DFT results

formula & symmetry & system & functional & remark & result \\
\hline
low-density a-InGaZnO$_{4}$ model with ρ = 5.24 g·cm⁻³ & - & Ga atom (neighbours O at 1.85, 1.88, 2.02 and 2.09 Å; H at 1.68 Å; nearest metal Zn at 3.13 Å; 1.68 Å from the defect) at an O vacancy holding one H (charge -1; as H on metal; the missing O was bonded to 1 In, 1 Ga and 1 Zn; nearest metals Zn at 1.5 Å, Ga at 1.9 Å, In at 2.2 Å, Zn at 2.7 Å and In at 3.1 Å) & LAK ΔSCF on r2SCAN geometries & not checked against measurements; a learned potential made the glass; metals trap two of the electrons, and in HSE06 such forms are almost never as stable as charge +1; without the cell's charged background, about 0.2 eV higher per unit of positive charge & core-level Ga 2p binding-energy shift (relative to its element's mean in the defect-free film) -0.08 eV \\
OH-terminated amorphous SiO$_{2}$ (4.1 OH nm⁻²) & - & reaction [C2H3O2]* + Ru(EtCp)(NC4H4) → EtCp* + [C2H3O2]Ru(NC4H4) (Ru(EtCp)(NC4H4) = (ethylcyclopentadienyl)(pyrrolyl)ruthenium) at a full inhibitor layer of acetic acid (bound by AcOH + OH* → C2H3O2* + H2O; 3.4 per nm²), surface cell area 1.45 nm² & optB88-vdW//r2SCAN+rVV10 & not checked against measurements; one patch of a glass that a learned potential made; the by-product is still bonded; the slab has a lower form & reaction energy (from the separated reactants to an intermediate that still holds the by-product) 1.17 eV \\
reaction Mo((CH3)3CN)2(N(CH3)2)* → Mo((CH3)3CN)2* + N(CH3)2* on Mo(111) & - & - & optB88-vdW//rev-vdW-DF2 & this method puts whole depositions too far uphill & reaction energy (each species adsorbed separately) -0.73 eV \\
monoclinic (P21/c) Hf0.5Zr0.5O2 with Ga on 18.8% of the cation sites and compensating vacancies on 4.69% of the O sites & - & stress-free, one quasi-random Hf13Zr13Ga6O61 cell & DFT (LDA) & not checked against measurements & computed band gap (counting any defect levels) 3.63 eV \\
3C-SiC & F-43m & B on C's site next to N on C's site, in its lowest form at each charge & DFT-r2SCAN & not checked against measurements & relaxation volume (charge +1, Fermi level at the valence band top) 2.1 Å³; relaxation volume (charge +1, Fermi level at the conduction band bottom) 1.7 Å³; slope of the formation energy with tensile biaxial strain in the (001) plane (charge +1, Fermi level at the valence band top, minimum over orientations) -64 meV/%; slope of the formation energy with tensile biaxial strain in the (001) plane (charge +1, Fermi level at the valence band top, maximum over orientations) 7 meV/%; slope of the formation energy with tensile strain under uniaxial stress along [110] (charge +1, Fermi level at the valence band top, minimum over orientations) -35 meV/%; slope of the formation energy with tensile strain under uniaxial stress along [110] (charge +1, Fermi level at the valence band top, maximum over orientations) 43 meV/% \\
a-InZnO (In:Zn = 1:1) & - & In atom (bonded to 5 O; to 6 O without the defect; 2.29 Å from the defect) at an O vacancy holding two H (charge +2; as one H on metal and a hydroxyl; the missing O was bonded to 2 In and 1 Zn; nearest metals Zn at 1.9 Å, In at 2.0 Å, In at 2.3 Å, In at 3.2 Å and In at 3.4 Å) & LAK on r2SCAN geometries & such values missed their lab check, which had only other elements; a learned potential made the glass; the sign means little, as η is near 1 & quadrupole coupling C_Q of ¹¹⁵In -275 MHz \\
gaseous BF3(py) & - & py: pyridine & PBE0-D3(BJ) & - & dipole moment 8.12 D; HOMO energy -8.93 eV; computed HOMO-LUMO gap 6.58 eV; zero-point energy 274.8 kJ/mol; standard entropy at 298 K 388 J/(mol K); harmonic wavenumber of the strongest infrared band 899 cm-1 \\
thermal ALD of Ru on Ru(10-15) from Ru(acac)3, then O3 & - & doses: 10 Pa for 2 s then 100 Pa for 10 s, with 5 s purges, acac: acetylacetonate & a mean-field microkinetic model on optB88-vdW//rev-vdW-DF2 (worse than guessing on published processes) & this model missed its lab check; every site acts as a step edge in the model; the precursor already loosens a ligand as it lands; the model has no sink for the precursor's carbon, so any that stays limits growth; saturation is unsure, as dense layers rebuild the surface & lowest temperature of the ALD window (scanned from 50 to 400 °C) 225 °C \\
NH$_{2}$/NH-terminated amorphous Si$_{3}$N$_{4}$ (4.3 NH$_{2}$/nm², 4.3 NH/nm²) & - & reaction [C2H3O2]* + Hf(MeCp)2Me2 → Me* + [C2H3O2]Hf(MeCp)2Me (Hf(MeCp)2Me2 = dimethylbis(methylcyclopentadienyl)hafnium) at a full inhibitor layer of acetic acid (bound by AcOH + NH2* → C2H3O2* + NH3; 4.3 per nm²), less one molecule per cell,, surface cell area 1.16 nm² & ωB97M-V//r2SCAN+rVV10 & not checked against measurements; crowded by its periodic images; from a constrained structure, not a true saddle; its edge-sharing tetrahedra may be unusually reactive; one patch of a glass that a learned potential made; the slab has a lower form & activation barrier (from the adsorbed state) 1.74 eV \\
amorphous Al2O3 with 7.2 OH per nm² & - & bis(ethylcyclopentadienyl)ruthenium adsorbed on a full inhibitor layer of acetylacetone (enol) (bound by Hacac + OH* → C5H7O2* + H2O; 3.6 per nm²), 1.11 nm² cell & HSE06-D3(BJ)//r2SCAN+rVV10 & not checked against measurements; crowded by its periodic images; one patch of a glass that a learned potential made; the slab has a lower form & molecular adsorption energy (negative if bound) -0.76 eV \\
alpha-antimony telluride & - & $\mathrm{Cr_{Sb}}$ center & r2SCAN+rVV10 & - & distance from the Cr atom to its nearest neighbour, Te (charge 0) 2.78 Å; displacement of the Cr atom from the lattice site (charge 0) 0.29 Å \\
Ta3N5 & Cmcm & Br on N's site, on the 8f site with 3 Ta neighbours at a mean 2.01 Å & DFT-r2SCAN & - & distance from the Br atom to its nearest neighbour, Ta (charge +2) 2.53 Å; displacement of the Br atom from the lattice site (charge +2) 1.08 Å \\
vacuum-separated HfO$_{2}$ (001) slab containing 6 cation planes and constructed from the non-centrosymmetric orthorhombic structure (space group Pca2_1) & - & polarized along c, with OH⁻ and H⁺ bound to the positive and negative surfaces respectively, each at a coverage of 1 per 26 Å² & r2SCAN+rVV10 & not checked against measurements & mean bond length of O bound to 2 cations (at the polarization's positive face) 1.99 Å; mean Bader charge of O bound to 2 cations (at the polarization's positive face) -1.28 e; mean bond length of O bound to 4 cations (at the polarization's positive face) 2.20 Å; mean Bader charge of O bound to 4 cations (at the polarization's positive face) -1.36 e; mean bond length of OH bound to 2 cations (at the polarization's positive face) 2.23 Å; mean Bader charge of OH bound to 2 cations (at the polarization's positive face) -0.70 e \\
aqueous cleavage of the Si-O bond of SiF3-OB(OH)3⁻ (a cluster model of borosilicate glass) by F⁻ & - & 3 extra explicit H2O, [etchant] = 1 M, associative pathway & ωB97M-V/C-PCM//B3LYP-D4 & this method missed its lab check; the change with temperature is unreliable; continuum solvation is poor at so high a charge & log10 of the Eyring rate per bond in s⁻¹ (80 °C, 1 mol/L of etchant) 4.1 \\
monoclinic ZrO2 & P21/c & interstitial H, net spin 1 μB at charge 0 and 0 μB at charge -1, in a metastable form at charge -1 & DFT-HSE06 & one charge is never the lowest (negative U); a lower electronic state was found; such values missed their lab check & relaxation energy (charge 0, from the geometry of charge -1) 0.67 eV; Huang Rhys factor (charge 0, from the geometry of charge -1) 14; effective phonon energy (charge 0, along the 0/-1 configuration coordinate) 37 meV; relaxation energy (charge -1, from the geometry of charge 0) 0.46 eV; Huang Rhys factor (charge -1, from the geometry of charge 0) 8.8; effective phonon energy (charge -1, along the 0/-1 configuration coordinate) 34 meV \\
gaseous TaMe4 & - & name: tetramethyltantalum & ωB97X-D3(BJ) & a structure keeps a stray imaginary mode & zero-point energy 3.706 eV \\
the reaction RhCl(PF3)2* + AlCl2* → Rh(PF3)2* + AlCl3* on Al/Rh-terminated RhAl(110) & - & - & rev-vdW-DF2 & this method puts whole depositions too far uphill & reaction energy (each species adsorbed separately) -0.70 eV \\
a Ga dangling bond (backed by three N) near the interface of SiO2 on the polar faces of Al0.25Ga0.75N & - & 0.6 Å into the Al0.25Ga0.75N from interface 1, the metal face, (0001), of Al0.25Ga0.75N against SiO2, total charge 0, reaction: Ga• + H2 → Ga-H + H & LC-ωPBE & one path at one site in one model; the H2 is bound to the site; the released atom ends up bonded, not free; not checked against measurements & forward barrier 1.28 eV; reverse barrier 1.24 eV; reaction energy (final less initial state) 0.04 eV \\
tungsten & Im$\bar{3}$m & uniaxial tension along [100] superimposed on a constant hydrostatic tensile stress of 2 GPa, other stress components relaxed, stress and strain relative to the hydrostatic state & DFT-r2SCAN & - & strain enthalpy (at 1% tensile strain) 2.2 meV/atom; strain enthalpy (at 2.5% tensile strain) 13.3 meV/atom; strain enthalpy (at 5% tensile strain) 49.2 meV/atom; strain enthalpy (at 7.5% tensile strain) 102.5 meV/atom; strain enthalpy (at 10% tensile strain) 168.1 meV/atom; strain enthalpy (at 12.5% tensile strain) 238.6 meV/atom \\
H-terminated Si(110) except at the reaction site & - & reaction PH3(g) → PH2* + H* (dissociative adsorption; PH2 goes to the Si atom and H to the Ge atom) at two bonded surface atoms (bare Si and bare Ge), 1.25 nm² supercell & rev-vdW-DF2//r2SCAN+rVV10 & r2SCAN+rVV10 missed its lab check on barriers & activation barrier (from the adsorbed state) 0.72 eV; transition-state energy (relative to the separated reactants) -0.22 eV; reverse barrier 1.48 eV \\
am-Ga$_{2}$O$_{3}$ & - & Ga atom (bonded to 4 O; 3.01 Å from the defect) at an O vacancy holding one H (charge +1; as H on metal; the missing O was bonded to 3 Ga; nearest metals Ga at 1.7 Å, Ga at 1.8 Å, Ga at 2.4 Å, Ga at 3.0 Å and Ga at 3.1 Å) & HSE06 on r2SCAN geometries & such values missed their lab check; a learned potential made the glass; includes a lasting rearrangement of the glass & quadrupole coupling C_Q of ⁷¹Ga -8.7 MHz \\
NH$_{2}$/OH/NH-terminated amorphous Si$_{2}$N$_{2}$O (1.7, 3.4 and 3.4 groups/nm², respectively) & - & reaction OH* + aniline → NHPh* + H2O, 1.18 nm² supercell, gas pressure 10 Pa & transition-state theory on ωB97M-V//r2SCAN+rVV10 & r2SCAN+rVV10 missed its lab check on sticking probabilities; its edge-sharing tetrahedra may be unusually reactive; one patch of a glass that a learned potential made; the slab has a lower form; with estimated vibrations & log10 of the rate constant of the reaction from the adsorbed state in s⁻¹ (250 °C) -4.3 \\
O vacancy near the amorphous SiO$_{2}$/amorphous InGaZnO$_{4}$ interface (model 2) & - & 6.6 Å into the amorphous InGaZnO4 from interface 1, total charge +1, reaction: H in the O vacancy → the vacancy + H on a nearby anion & DFT-r2SCAN & one path at one site in one model; the products have a lower arrangement; not checked against measurements & reverse barrier 1.04 eV; reaction energy (final less initial state) 0.35 eV \\
gas-phase reaction Sb(NEt2)3 → Sb(NHEt)(NEt2)2 + C2H4 & - & - & PBE0-D3(BJ) & not checked against measurements & activation enthalpy at 298 K (one step) 251.5 kJ/mol; activation entropy at 298 K and 1 bar (one step) -3 J/(mol K) \\